r²SCAN predicts that Ta2CrRh [P4/mmm] has a states at Fermi level with spin-orbit coupling of 0.74 per eV per atom and a cohesive energy with spin-orbit coupling of 6.20 eV/atom. r²SCAN gives Tl2Mn2SnS6 [C2/m] a sizes of spin moments (with spin-orbit coupling, Mn) of 3.80 μB and a net spin moment (with spin-orbit coupling) of 7.99 μB per formula unit. r²SCAN predicts that NiRh4Zn [C2/m] has a mean Bader charge (Ni) of 0.15 e, a mean Bader charge (Rh) of -0.16 e and a mean Bader charge (Zn) of 0.47 e. r²SCAN gives Zn3GeF8 [Cm] a mean Bader basin volume (Zn) of 9.9 Å³, a mean Bader basin volume (Ge) of 18.9 Å³ and a mean Bader basin volume (F) of 15.6 Å³. r²SCAN predicts that Sc4AlC2Bi [P-6m2] (remark: metallic, and in good metals electrons carry most of the heat) has a bulk over shear modulus of 1.56, a longitudinal sound speed of 5.94 km/s, a transverse sound speed of 3.49 km/s, a mean sound speed of 3.87 km/s, a Debye temperature of 437 K and a minimum lattice thermal conductivity of 1.0 W/(m K). r2SCAN+rVV10 predicts that Tl3GeTe3 [P-1] has an electrons per atom (filled shells, Te 5s) of 1.7, a band centre from the valence band top (filled shells, Te 5s) of -10.64 eV, an electrons per atom (filled shells, Te 5p) of 4.2 and a band centre from the valence band top (filled shells, Te 5p) of -2.05 eV. r2SCAN shifted to the HSE06 gap predicts that LaSiF7 [P2_1/m] has an onset of direct absorption at 1 per μm of 9.70 eV, a calculated onset above band gap of 0.06 eV, an onset of direct absorption at 10 per μm of 10.01 eV, a direct absorption at 589 nm of 0.00 per μm and an efficiency of an ideal solar cell 0.5 μm thick by direct absorption of 0.0 %. r²SCAN predicts that CrPd5Au2 [I4/mmm] has an electrons per atom (filled shells, Cr 3d) of 4.8, a band centre from the Fermi level (filled shells, Cr 3d) of -1.64 eV, an electrons per atom (filled shells, Pd 4d) of 9.4, a band centre from the Fermi level (filled shells, Pd 4d) of -2.40 eV, an electrons per atom (filled shells, Au 5d) of 9.7 and a band centre from the Fermi level (filled shells, Au 5d) of -4.28 eV.